crystal	space group	system	theory	remark	result
rutile TiO<sub>2</sub>	P4<sub>2</sub>/mnm, No. 136	point defect Ir<sub>Ti</sub>, charge 0, spin 1/2, about C2h symmetry, nucleus: O with 3 Ti at 1.94 to 1.98 Å, 4.57 Å from the atom with the most spin, mean of 4 alike	HSE06 hybrid DFT	-	¹⁷O HFC principal value A<sub>ii</sub> (lowest in magnitude) 0.21 MHz; oxygen-17 hyperfine interaction tensor eigenvalue with the middle absolute value 0.26 MHz; principal component of A(¹⁷O) with the largest absolute value -1.03 MHz; core spin-polarisation contribution to A<sub>iso</sub>(¹⁷O) 0.29 MHz
bond-breaking step (CH<sub>3</sub>)<sub>3</sub>CNH<sub>2</sub>* → CH<sub>3</sub>C(CH<sub>2</sub>)(CH<sub>3</sub>)NH<sub>2</sub>* + H* on iodine-precovered molybdenum (110), 5.3 I nm⁻²	-	1.12 nm² surface supercell	RPBE//rev-vdW-DF2	the reactant is unbound in this method, so this means little	forward activation barrier from the adsorbed reactant 1.36 eV
ordered Hf<sub>0.5</sub>Zr<sub>0.5</sub>O<sub>2</sub>	Pc, No. 7	Vac<sub>O</sub>–Vac<sub>Zr</sub> pair, 2Hf+2Zr-coordinated O site (mean 2.19 Å), net spin polarization 0 μB in the +2 charge state and 1 μB in the +1 charge state, +1 state taken in its metastable configuration	HISS	a lower electronic state was found; one vibration describes it poorly; from an extrapolated curve; such values missed their lab check	Huang–Rhys factor S for relaxation in charge state +1 from the geometry of charge state +2 150
OH-terminated α-cristobalite SiO<sub>2</sub>(101) with 4.9 single Si-OH groups per nm²	-	band of the bend of OH bonded to Si (mixed with the Si-O stretch of OH bonded to Si; motion of the slab's own bonds; 4 modes per cell) at the reacting site before the step O-H* + MoOCl4 → O-MoOCl3* + HCl, 1.6 nm² supercell	rev-vdW-DF2	not checked against measurements	out-of-plane IR intensity per cell 44 km/mol
SiHI<sub>2</sub> adsorbate on Si-terminated NbSi<sub>2</sub>(10-12) bearing 9.1 Cl atoms nm⁻²	-	1.53 nm² surface supercell	rev-vdW-DF2	the surface itself rearranges; the layer rearranges into a higher form than its reference, and a lower one may exist; the layer has a lower arrangement that the search missed; the search may have missed a lower arrangement of the layer; may include a further rebuilding of the surface	shortest silicon-silicon bond from adsorbate to surface 2.40 angstrom; longest I-Si bond length in the adsorbate 2.50 angstrom; length of the Si–H bond in the adsorbed state 1.49 angstrom
surface reaction CH<sub>2</sub>CHCH_ads → CHCHCH_ads + H_ads on single-crystal Pt(111)	-	-	RPBE//rev-vdW-DF2	not checked against measurements	Δ<sub>r</sub>E for separately adsorbed species 0.27 eV
hydroxylated α-Al<sub>2</sub>O<sub>3</sub>(1-102) surface with 4.1 terminal and 4.1 bridging OH groups per nm²	-	band of the O-H stretch of OH bonded to three Al (one mode per cell) at the reacting site after the step O-H* + HfCl4 → O-HfCl3* + HCl, 1.2 nm² supercell	DFT (PBEsol)	not checked against measurements; the product may have lower forms	out-of-plane IR intensity per cell 9.4 km/mol
zinc-blende GaAs	F-43m, No. 216	Ga<sub>As</sub>–N<sub>As</sub> pair, charge -1, spin 1/2, about C1 symmetry, nucleus: As with 4 Ga at 2.44 to 2.59 Å, 3.81 Å from the atom with the most spin	DD-PBE0 on HSE06 geometries	-	quadrupole coupling constant e²qQ/h of ⁷⁵As -13.1 MHz; spin-up minus spin-down electron count in the atom's Voronoi cell 0.042 electrons
gaseous SiH2(nPr)	-	name: dihydrido(propyl)silicon	binary-encounter-Bethe (BEB) theory on G0W0 levels//ωB97X-D3(BJ)	not checked against measurements	total cross section for ionization by electron impact at 10 eV 0.277 Å²; total cross section for ionization by electron impact at 12 eV 0.661 Å²; total cross section for ionization by electron impact at 15 eV 2.21 Å²; total cross section for ionization by electron impact at 20 eV 5.42 Å²; total cross section for ionization by electron impact at 30 eV 9.87 Å²; total cross section for ionization by electron impact at 50 eV 13.0 Å²
Si–N bond cleavage in Si(NH<sub>2</sub>)<sub>2</sub>(OH)-N(SiH<sub>3</sub>)<sub>2</sub> (a silicon nitride cluster model) by HF<sub>2</sub>⁻ with NH<sub>4</sub>⁺ in aqueous solution	-	3 more waters included explicitly, 1 mol dm⁻³ etchant with its components already associated, proceeds associatively	ωB97M-V/C-PCM//B3LYP-D4	this method missed its lab check; the change with temperature is unreliable; probably overstates the barrier, as another protonated group would leave first; another path, with a much lower barrier, may be taken instead; ωB97M-V's Si-N barriers are far below those from measured etch rates	log10 of the reaction rate per bond in 1/s from the Eyring equation at 80 °C with the preassociated etchant complex at 1 M 0.3
second transition state in the aqueous cleavage of the Si-As bond of SiF3-AsH2 (a cluster model of arsenic-doped silicon) by OH⁻	-	3 further explicit waters, etchant at 1 mol/L, associative path; at this point: Si-As breaks	ωB97M-V/SMD//B3LYP-D4	-	Wiberg bond index of the Si–As bond to the leaving group 0.15; IAO-derived charge of the silicon center 2.06 e; q<sub>IAO</sub>(leaving As) -0.65 e
perovskite BaTiO3 with 2 Pb for Ba in 8 formula units	-	one quasi-random cell, stress-free	HSE06 on r²SCAN+rVV10 geometries	not checked against measurements	energy of formation from the perovskites, 0.75 BaTiO<sub>3</sub> + 0.25 PbTiO<sub>3</sub> 27.3 meV per formula unit
CHOH* on F-precovered Rh(111), 9.9 F nm⁻²	-	1.01 nm² surface supercell	r²SCAN+rVV10//rev-vdW-DF2	the same calculation in rev-vdW-DF2 missed its lab check on clean surfaces; the slab's lower magnetic state isn't used	ΔE<sub>form</sub> with CH<sub>4</sub>, H<sub>2</sub>O and H<sub>2</sub> gases as the energy reference 0.65 eV; ΔE<sub>ads</sub> relative to the clean surface (positive = weaker adsorption) -0.62 eV
free-standing TiO<sub>2</sub>(110) thin film (rutile, P42/mnm, 6 cation layers)	-	bare 2×1 supercell of 38 Å² with 1 Hf substituting for Ti, dopants in the surface cation layer	r²SCAN on r²SCAN+rVV10 geometries	the same calculation in r2SCAN+rVV10 missed its lab check	segregation energy from the film's middle (negative if favorable) 0.101 eV per Hf
manganese interfacial diffusion at the coincidence-lattice interface of Cu(111) against Ta-terminated WC-type TaN(0001)	-	4:3 lattice match, 30° rotation, strains of -0.6% and -0.6% in TaN	r2SCAN meta-GGA	this method missed its lab check; an idealized interface	relative energy of substitutional Mn, referenced to the most stable Mn state there 0.00 eV; excess energy of the Mn_Cu–V_Cu defect complex over the most favorable Mn state there 0.44 eV
beta-Ga<sub>2</sub>O<sub>3</sub>	C2/m, No. 12	point defect K<sub>Ga</sub>, Ga site type: 6 × O at mean 2.00 Å, spin polarization 1 μB at q = +1 and 0 μB at q = 0	HISS	the same atoms are lower as another defect; such values missed their lab check	vertical luminescence energy for conduction-band electron capture, initial defect charge +1 2.28 eV; vertical absorption energy for exciting an electron from the defect at charge 0 to the conduction band 5.02 eV
bare Ru(0001)	-	band of the bend of CH bonded to two C and Ru (mixed with the bend of CH bonded to two C; the 2nd highest in wavenumber of 6 such; one mode per cell) at the reacting site before the step C5H5* + H* → CpH (earlier: CpH dissociates at a bond to H), 1.0 nm² cell	DFT (PBEsol)	not checked against measurements	out-of-plane IR intensity per cell 0.0 km/mol
gaseous Zr(NH2)4	-	-	ωB97X-D3(BJ)	-	electric dipole magnitude 0.01 D
clean Ta(110) surface	-	Cl atom (bonded to 3 Ta of the surface; one of 2 alike) of reacted Cl2 (split into 2 × Cl (on Ta)), adsorbed at a surface density of 0.81 × 10¹⁴ per cm²	RPBE ΔSCF on r²SCAN+rVV10 geometries	other products may be lower	Cl 2p3/2 binding energy (referenced to the Fermi level, calibrated to one measured line) 199.74 eV
MgAl<sub>2</sub>O<sub>4</sub>	Fd-3m, No. 227	spinel structure, shear on (111) along [-1-12], other stresses relaxed	RPBE	-	Cauchy shear stress τ under 21% shear deformation 14.9 GPa
Al	Fm-3m, No. 225	randomly distributed Nb_Al substitutional defects, N<sub>defects</sub>/N<sub>sites</sub> = 2.9/100, static ions, directional average	LDA + Kubo-Greenwood on PBEsol geometries	-	ρ<sub>0</sub> 18.4 uOhm cm; residual resistivity per unit defect concentration 6.4 μΩ cm per % of sites
Si0.5Ge0.5(100)-(2×1), with one H on each dimer atom	-	band of the bend of GeH bonded to three Si (2 modes per cell) at the reacting site after the step Si-H* + MoO2Cl2 → Si-MoO2Cl* + HCl, 1.2 nm² cell	rev-vdW-DF2	not checked against measurements; one random arrangement of the alloy; the product may have lower forms	out-of-plane IR intensity per cell 0.1 km/mol
an extra Ca atom in amorphous ZrO2	-	Fermi level at mid-gap	r2SCAN meta-GGA	not checked against measurements; a learned potential made the glass	energetically favored charge state 2 e
surface step CH<sub>3</sub>OH* → CH<sub>3</sub>* + OH* on Ir (211) precovered by 1.6 (Cp) per nm²	-	1.82 nm² surface supercell	optB88-vdW//rev-vdW-DF2	not checked against measurements	Δ<sub>r</sub>E for separately adsorbed species -1.00 eV